{"formula": "interstitial O near the interface of SiO2 on Si3N4", "case": "1.9 Å into the amorphous SiO2 from interface 1, bonded to 2 Si at charge +2, bonded to 2 Si at charge -2", "xc": "r2SCAN meta-GGA", "remark": "one site in one model; includes a wider rearrangement of the stack; the defect moves or rebonds away from this site; not converged with the cell's size; the same calculation in HSE06 missed its lab check", "defect level (+1/0) above E_V of a-Si₃N₄ [eV]": 0.33}